Computed values

When InGa5P2As4 (Pm) (+2.4% biaxial strain in the (001) plane, other dimensions held) is calculated with HSE06, the calculated energy band gap is 1.0 eV.
When rhombohedral Ti$_3$V$_2$ (R$\bar{3}$m) is calculated with r2SCAN+rVV10, the calculated energy band gap is 0.0 eV.
We ran HSE06 on orthorhombic Cs$_2$PdF$_3$Br (Amm2) ((001) plane strained biaxially by -2.25%, remaining dimensions unchanged) and found that its calculated energy band gap is 3.4 eV.
When orthorhombic SrCaPb$_2$Se$_4$ (Imma) is calculated with r2SCAN0, the calculated energy band gap is 3.4 eV.
When triclinic Rb$_2$Hg$_3$Ti$_2$S$_8$ (P$\bar{1}$) is calculated with MS0, the calculated energy band gap is 2.1 eV.
When monoclinic CsY$_5$S$_8$ (C2/m) (-2.4% (001) biaxial strain) is calculated with PBEsol, the calculated energy band gap is 1.8 eV.
We ran LDA on TlZnSbBr6 (P312) (on the lattice of TlCdSbBr6) and found that its calculated energy band gap is 2.5 eV.
When cubic NaAu$_3$HfTe$_4$ (P$\bar{4}$3m) is calculated with HSE06, the calculated energy band gap is 1.3 eV.
When monoclinic GaCl$_2$ (Cm) is calculated with optB88-vdW, the calculated energy band gap is 3.5 eV.
We ran LDA on monoclinic C$_6$Cl$_2$N$_2$S$_4$ (P2$_1$/c) (at a pressure of 8 GPa) and found that its calculated energy band gap is 0.2 eV.
When monoclinic AgSbS$_{16}$F$_6$ (C2/c) (at a pressure of 2 GPa) is calculated with HSE06+D3(BJ), the calculated energy band gap is 3.4 eV.
We ran HSE06 on Hf4BP3 (Pm-3m) and found that its calculated energy band gap is 0.0 eV.